First-principles data

Within r2SCAN, an O atom (bonded to 2 In and 1 Zn; 3.08 Å from the defect) at an O vacancy holding one H (charge +1; as H on metal; the missing O was bonded to 2 In and 1 Ga; nearest metals Ga at 1.5 Å, In at 2.2 Å, In at 2.7 Å, Ga at 3.5 Å and Ga at 3.6 Å) in amorphous InGaZnO4 cooled from the melt at 270 K/ps (remark: not checked against measurements; a learned potential made the glass; without the cell's charged background, about 0.2 eV higher per unit of positive charge; with the core hole its sign may differ) is found to have an initial-state chemical shift of the O 1s binding energy from its mean in the defect-free film of -0.40 eV and a change in the atom's initial-state O 1s binding energy on introducing the defect of -0.02 eV.